Simulation summary

transition-state theory on r2SCAN+rVV10 (no better than guessing on published processes) gives the initial uptake of dichlorobis(cyclopentadienyl)hafnium with no inhibitor on Cu(111) (bare) versus the hydroxylated monoclinic ZrO₂(1̄11) surface (4.5 bridging OH groups per nm²) (10 Pa precursor partial pressure) (remark: this method missed its lab check on sticking probabilities; first steps on ideal surfaces, not a film's selectivity; the limits are for a further step that takes 1 s or no time; this approach missed its lab check on selectivity; uptake on Cu(111) may be too high; uptake on ZrO2 may be too high) a lower limit of log_10[R_uptake(Cu(111))/R_uptake(ZrO₂)] at 250 °C of -5.3, a lower limit of log_10[R_uptake(Cu(111))/R_uptake(ZrO₂)] at 350 °C of -4.9, an upper bound for the uptake rate on Cu(111) relative to that on ZrO₂, as log10, at 250 °C of 0.0 and an upper bound for the uptake rate on Cu(111) relative to that on ZrO₂, as log10, at 350 °C of 0.1.